DFT results

Ba2(O2)F2 (space group C2/m) by r²SCAN -> net magnetization 0.00 Bohr magnetons per atom
Ni3RhAl4 (space group P4/mmm) by r²SCAN -> net magnetization 0.00 Bohr magnetons per atom
Zr7NbC8 (space group Fm-3m) by r²SCAN -> net magnetization 0.00 Bohr magnetons per atom
ordered Hf0.5Zr0.5C (space group P4/mmm) by r2SCAN+rVV10 -> net magnetization 0.00 Bohr magnetons per atom
Fe4As5O13 (space group P-1) by r2SCAN+U (remark: the magnetic order is undecided) -> net magnetization 0.18 Bohr magnetons per atom
Sc2RhGa (space group P4/mmm) by r²SCAN -> net magnetization 0.00 Bohr magnetons per atom
Li4TaO5 (space group I4/m) by r²SCAN -> net magnetization 0.10 Bohr magnetons per atom
orthorhombic SiS2 (space group Ibam) by r²SCAN -> net magnetization 0.00 Bohr magnetons per atom